With PBEsol+DMFT at 600 K with a fixed double counting, we obtain for Co$_4$LuGe$_2$ (P4$_2$/mnm) (double counting: fixed, kelvin: 600) a proportion of states on the magnetic ions at the poorer edge of the DMFT band gap, defined as 0 if the gap is absent or set by a broad band of 0.0 %.
With PBEsol+DMFT at 600 K with a fixed double counting, we obtain for Ga$_4$Ni$_3$Co$_7$ (R3) (double counting: fixed, kelvin: 600) a proportion of states on the magnetic ions at the poorer edge of the DMFT band gap, defined as 0 if the gap is absent or set by a broad band of 0.0 %.
Calculations on Pd$_2$Mn$_3$F$_{10}$ (P4$_2$/mnm) (double counting: following, kelvin: 600) with PBEsol+DMFT at 600 K with no U on the anions yield a proportion of states on the magnetic ions at the poorer edge of the DMFT band gap, defined as 0 if the gap is absent or set by a broad band of 47 %.
With PBEsol+DMFT at 600 K with no U on the anions, we obtain for FeN (F$\bar{4}$3m) (double counting: following, kelvin: 600) a proportion of states on the magnetic ions at the poorer edge of the DMFT band gap, defined as 0 if the gap is absent or set by a broad band of 0.0 %.
With PBEsol+DMFT at 600 K, we obtain for BaMn2ThO6 (P4/mmm) (double counting: following, kelvin: 600) a proportion of states on the magnetic ions at the poorer edge of the DMFT band gap, defined as 0 if the gap is absent or set by a broad band of 0.0 %.
With PBEsol+DMFT at 600 K with a fixed double counting, we obtain for Cu$_2$Ni$_6$Co$_9$Y$_2$ (C2/m) (double counting: fixed, kelvin: 600) a proportion of states on the magnetic ions at the poorer edge of the DMFT band gap, defined as 0 if the gap is absent or set by a broad band of 0.0 %.
Calculations on FeNiSi (P63/mmc) (double counting: fixed, kelvin: 600) with PBEsol+DMFT at 600 K with a fixed double counting yield a proportion of states on the magnetic ions at the poorer edge of the DMFT band gap, defined as 0 if the gap is absent or set by a broad band of 0.0 %.
Calculations on Mn$_2$O$_3$ (C2/c) (double counting: following, kelvin: 600) with PBEsol+DMFT at 600 K yield a proportion of states on the magnetic ions at the poorer edge of the DMFT band gap, defined as 0 if the gap is absent or set by a broad band of 67 %.
With PBEsol+DMFT at 600 K, we obtain for orthorhombic CrBiO$_3$ a proportion of states on the magnetic ions at the poorer edge of the DMFT band gap, defined as 0 if the gap is absent or set by a broad band of 73 % and a DMFT average long-lived local moment per Cr atom of 2.9 μ_B.
Calculations on Mn2SiO4 (I-42d) (double counting: following, kelvin: 600) with PBEsol+DMFT at 600 K yield a proportion of states on the magnetic ions at the poorer edge of the DMFT band gap, defined as 0 if the gap is absent or set by a broad band of 0.0 %.
With PBEsol+DMFT at 600 K with no U on the anions, we obtain for Ni$_2$NaO$_4$ (C2/m) (double counting: following, kelvin: 600) a proportion of states on the magnetic ions at the poorer edge of the DMFT band gap, defined as 0 if the gap is absent or set by a broad band of 0.0 %.
With PBEsol+DMFT at 600 K with a fixed double counting, we obtain for BaNi2Ge (Pmmn) (double counting: fixed, kelvin: 600) a proportion of states on the magnetic ions at the poorer edge of the DMFT band gap, defined as 0 if the gap is absent or set by a broad band of 0.0 %.